When a thin (10-10)-oriented layer of Mg3RhCu2In3 intermetallic (ca. 13 Å thick, in the ordered crystal's own setting, outermost In sites occupied by Cd) is calculated with hybrid DFT (HSE06), the density of states within about 0.2 eV of the Fermi level is 0.330 states/eV per atom. We ran DFT (r2SCAN) on substitutional tellurium on the aluminum site (Te_Al) in 2H delafossite copper aluminum dioxide (substitution level 1/8) and found that its substitution energy is 11.72 eV.